{"formula": "cubic ordered NaBr0.75Cl0.25", "sg": "#221", "xc": "r²SCAN", "directionally averaged hole effective mass (harmonic mean) [m_0]": 1.091}
{"formula": "rhombohedral ordered AlTe0.5Se0.5", "sg": "#160", "xc": "LDA", "directionally averaged hole effective mass (harmonic mean) [m_0]": 0.306}